First-principles data

HISS + one-dimensional multiphonon theory with HSE06 coupling gives Cr substituting for Si in beta-Si3N4 (space group P63/m) (net spin 1 μB at charge +1 and 2 μB at charge 0) (remark: such values missed their lab check badly, and real capture can be far faster) a direct nonradiative multiphonon hole capture cross section at T = 300 K, initial charge state 0 of 2.6e-17 cm².
r²SCAN gives an O atom (neighbours Ga at 1.90 Å (which has 4 O), Ga at 1.91 Å (4 O), Ga at 1.94 Å (3 O); 5.8 Å from the defect) at an O vacancy holding one H (charge 0; as H on metal; the missing O was bonded to 1 Ga and 3 Zn; nearest metals Zn at 2.0 Å, Zn at 2.0 Å, Ga at 2.0 Å, Zn at 2.1 Å and Zn at 3.6 Å) in Ga-Zn-O in the amorphous phase (Ga:Zn at. ratio 1:1) (remark: a learned potential made the glass; this form is never the stable one in HSE06) a s-channel spin population in the atom's projector augmented-wave sphere of 0.008 electrons and a p-orbital spin population in the atom's PAW sphere of 0.038 electrons.
GGA-PBEsol predicts that wurtzite AlN with 25% Mg and 25% Sn on the cation sublattice (stress-free, one quasi-random Al24Mg12Sn12N48 cell, single domain) (remark: not checked against measurements) has an elastic constant C11 of 275 GPa, an elastic constant C12 of 112 GPa, an elastic constant C13 of 93 GPa, an elastic constant C33 of 260 GPa and an elastic constant C44 of 77 GPa.
r2SCAN+rVV10 predicts that P42/nmc tetragonal HfO2 containing 9.38% silicon on the metal sites (stress-free, one quasi-random Hf29Si3O64 cell) (remark: the tetragonal cell is distorted, and is tetragonal only on average) has an effective coordination number around Si of 4.0, an average bond distance of Si to its bonded neighbors of 1.666 Å, an effective coordination number around Hf of 6.3, an average bond distance of Hf to its bonded neighbors of 2.117 Å, an effective coordination number around O of 2.8 and an average bond distance of O to its bonded neighbors of 2.033 Å.
PBE0-D3(BJ) predicts that gaseous Ni(tmeda)Cl2 (tmeda: tetramethylethylenediamine) has a μ of 7.77 D, an energy of the highest occupied molecular orbital (HOMO) of -6.90 eV, a computed frontier orbital energy gap of 5.13 eV, a zero-point energy, E_ZPE of 604.5 kJ mol⁻¹ and a Sm° (T = 298 K) of 502 J/(mol K).
r2SCAN-D4/SMD//B3LYP-D4 gives HF + GeH3(GeH3) → GeH3F + GeH4 (in water) (undissociated molecules at 1 mol/L in pure water, no explicit solvent) (remark: checked against only a few measurements; the continuum hydrates HF too weakly) a Gibbs free energy of reaction at 25 °C of -25.4 kJ mol⁻¹.
rev-vdW-DF2//r2SCAN+rVV10 predicts that the reaction APTES → C9H22NO3Si* + H* (by N-H scission, with the H going to the surface's N; APTES = (3-aminopropyl)triethoxysilane) on bare TiN(100) (1.16 nm² cell) (remark: r2SCAN+rVV10 missed its lab check on barriers; crowded by its periodic images) has a transition-state energy relative to the adsorbed state of 1.42 eV and a transition-state energy relative to the separated reactants of -1.10 eV.
PBEsol ΔSCF on r2SCAN+rVV10 geometries gives a Cl atom (bonded to 3 Rh of the surface; one of 2 alike) of reacted Cl2 (split into 2 × Cl (on Rh)) on bare (111)-oriented rhodium surface (coverage 1.01 per nm²) (remark: not checked against measurements; other products may be lower) a Cl 2p3/2 core-level shift vs. Cl-bonded Cl in gaseous Cl2 (adsorbate-free surface work function added to the binding energy) of -3.93 eV.
PBEsol + Kubo-Greenwood gives randomly located hydrogen interstitial defects (H_i) in Cu (space group Fm-3m) (2.9 per 100 lattice sites, atoms at rest, averaged over directions) (remark: not checked against measurements) a residual electrical resistivity of 3.5 μΩ cm and a ρ_res/c (c = defect concentration) of 1.2 μΩ cm per % of sites.
B3LYP-D4/C-PCM gives the seventh intermediate in the aqueous cleavage of the Si-N bond of Si(NH2)3-NHSi(OH)3 (a cluster model of silicon nitride) by water (helped by H3PO4) (3 further explicit waters, etchant at 1 mol/L, associative path; at this point: adduct) a Si-N bond distance (bond to the leaving group) of 1.745 Å, an interatomic distance between Si and O in the new bond of 1.680 Å and an angle between the newly formed bond and the leaving-group bond of 116 deg.
r2SCAN+rVV10 gives a surface O atom (bonded to Si, and to Ru of the adsorbate; 0.5 Å below the adsorbate-free surface's top heavy atom) beside the adsorbed product of the step O-Ru(C5H5)(CO)2* + H2O → O-Ru(OH)(CO)2* + CpH (earlier: RuCpEt(CO)2 binds at O-H and loses Et as C2H6) on (101) face of alpha-cristobalite SiO2 carrying 4.9 hydroxyls per square nanometre as single silanols (coverage 0.61 per nm²) (remark: the product may have lower forms) a bond distance R(O–Si) of 1.60 Å and a surface–adsorbate O–Ru bond length of 2.03 Å.
r2SCAN-D4//ωB97X-D3(BJ) predicts that the reaction of SiBr4 with CH3OH to form SiBr3OCH3 and HBr in the gas phase (remark: the same calculation in ωB97M-V missed its lab check on activation energies) has a 298 K activation enthalpy for the singlet channel measured from the separated-reactant asymptote of 51.4 kJ mol⁻¹.
DD-RSH-CAM predicts that Ge substituting for Zr in ZrO2 (space group P42/nmc) has a (0/2-) transition level above the valence band of 5.15 eV and a (0/2-) transition level below the conduction band of 1.52 eV.
GGA-PBEsol gives two CsCl-type RuAl(110) electrodes joined by 7.9 Cl atoms per nm² (listed from the bottom up, close-packed rows parallel) (remark: the same calculation in r2SCAN missed its lab check; an idealized interface) a work of separation at the weakest cut of 0.50 J/m^2.
r2SCAN-D4//ωB97X-D3(BJ) gives the gas-phase ion-pair dissociation e⁻ + ReOCl2 → ReOCl⁺ + Cl⁻ + e⁻ (remark: not checked against measurements) a thermodynamic energy threshold E_thr at 0 K of 9.70 eV.
LC-ωPBE-D3(BJ)/SMD//B3LYP-D4 gives the oxidative attack of the aqueous HO2⁻ ion on the Si–Ge bond of Si(OSiH3)(GeH3)2-GeH3 (a model cluster for SiGe covered by its native oxide) (3 further explicit waters, etchant at 1 mol/L, multistep oxidation) (remark: this method missed its lab check) a ΔGRC relative to isolated reactants (T = 25 °C) of 23.7 kJ mol⁻¹, a ΔG of the adduct intermediate with respect to the separate reactants at 25 °C of 6.1 kJ mol⁻¹, a free energy of the second transition state (formation of the Ge-O bond, cleavage of the Si-Ge and O-O bonds and hydrogen transfer) with respect to the isolated reactants at 25 °C of 42.1 kJ mol⁻¹ and a ΔG of the product complex vs. separated reactants (25 °C) of -441.0 kJ mol⁻¹.
r2SCAN+rVV10 predicts that Ru(0001) with Zr in a quarter of its top layer (remark: the added element's arrangement is assumed) has a work function φ of 4.41 eV.
HSE gives N substituting for C neighboring an interstitial O atom in 4H-SiC (in its lowest form at each charge) (remark: not checked against measurements) a charge-state +1 relaxation volume, Fermi level pinned to the valence band edge of 6.8 Å^3, a V_rel (q = +1, EF = CBM) of 7.1 Å^3, a sensitivity of the defect formation energy to biaxial tensile strain in the (001) plane, charge state +1, electron chemical potential at the VBM of -324 meV/%, a rate of change of the formation energy with uniaxial-stress tensile strain along [100], q = +1, Fermi energy at the valence band edge, lowest value over orientations of -199 meV/% and a formation energy change per unit tensile strain under [100] uniaxial stress, highest value over orientations, q = +1, EF at the valence band maximum of 14 meV/%.
r²SCAN gives zinc blende GaN with Mg on 8.33% of the cation sites and Zr on 8.33% of the cation sites (stress-free, one quasi-random Ga40Mg4Zr4N48 cell) (remark: not checked against measurements) a ΔE relative to wurtzite of 20.1 meV per formula unit.
r2SCAN+rVV10 gives polar orthorhombic (Pca21) ZrO2 with La on 6.25% of the cation sites and H on 3.12% of the anion sites (stress-free, one quasi-random Zr30La2O62H2 cell) a density ρ of 6.029 g/cm^3 and an effective frequency of the polar phonons of 305 cm-1.
r2SCAN with semicore states predicts that a Ga atom (bonded to 4 O at 1.83 to 1.88 Å) in amorphous In-Ga-Zn oxide (In:Ga:Zn = 3:1:2) (defect-free, quenched sample 4) (remark: such values missed their lab check; a learned potential made the glass) has a ⁷¹Ga C_Q of 16.4 MHz.
HSE06 on r2SCAN geometries predicts that a Ga atom (bonded to 4 O; 3.67 Å from the defect) at an O vacancy holding one H (charge -1; as H on metal; the missing O was bonded to 1 In and 2 Ga; nearest metals Ga at 1.9 Å, In at 2.0 Å, Ga at 2.4 Å, Ga at 3.4 Å and Ga at 3.6 Å) in amorphous In-Ga oxide (In:Ga = 1:5) (remark: such values missed their lab check; a learned potential made the glass; metals trap two of the electrons, and in HSE06 such forms are almost never as stable as charge +1) has a ⁷¹Ga C_Q of -15.8 MHz.
GGA-PBEsol predicts that LaScO3 perovskite ((111) film at -2% biaxial strain, space group P21/c, pseudocubic axes a ≤ b ≤ c) (remark: the same calculation in PBEsol on the r2SCAN+rVV10 structure missed its lab check) has an a-axis high-frequency permittivity ε∞ of 4.99, a b-axis optical permittivity of 5.15 and an ε∞ (E ∥ c) of 5.15.
transition-state theory on RPBE with r2SCAN+rVV10's prefactor gives a single Cu adatom at a close-packed step on vicinal W(110) (remark: the same calculation in r2SCAN+rVV10 missed its lab check on barriers) a hop frequency per pathway for crossing the descending step at 25 °C of 410000 s⁻¹, a hop frequency per pathway for crossing the descending step at 100 °C of 7.8e+06 s⁻¹, a hop frequency per pathway for crossing the descending step at 250 °C of 2.3e+08 s⁻¹ and a hop frequency per pathway for crossing the descending step at 400 °C of 1.5e+09 s⁻¹.